Computed values

Task: estimate the r²SCAN-D4 on a saddle from the learned potential OrbMol-v2 result for the gas-phase abstraction Mo(PhEt)2 + OH → Mo(cyclo[C(CH2CH2)CHCHCHCHCH])(PhEt) + H2O (PhEt: ethylbenzene) (remark: not checked against measurements; DFT didn't confirm this saddle).
Answer: doublet transition-state energy without ZPE, relative to the free reactants -53.4 kJ mol⁻¹